DFT results

clean (0001) facet of Ru, reaction C2H5S* → C2H5* + S* at a full inhibitor layer of ethanethiol (bound by EtSH → C2H5S* + ½ H2; 6.3 per nm²), 1.57 nm² surface unit cell
functional: transition-state theory on r²SCAN+rVV10
remark: this method missed its lab check on layers' densities and losses; the products may lie far above their lowest places
log10 of the rate constant of the reverse reaction in s⁻¹ at 250 °C: 5.1

InGaZnO$_4$ in the amorphous phase, O atom (neighbours Ga at 1.90 Å (which has 4 O), Ga at 1.90 Å (4 O), Zn at 2.09 Å (4 O), Zn at 2.20 Å (5 O); 2.72 Å from the defect) at an O vacancy (charge +2; the missing O was bonded to 1 Ga and 3 Zn; nearest metals Zn at 2.1 Å, Zn at 2.6 Å, Zn at 2.7 Å, Ga at 2.9 Å and In at 3.5 Å)
functional: HSE06 on r²SCAN geometries
remark: such values missed their lab check; a learned potential made the glass
oxygen-17 quadrupolar coupling C_Q: 3.85 MHz
asymmetry parameter η of the electric field gradient tensor: 0.25